## YSbTe in P4/nmm
r²SCAN+rVV10 results
L* (CIELAB colour): 64
colour parameter a*: 5
colour coordinate b*: -9
chroma C*: 10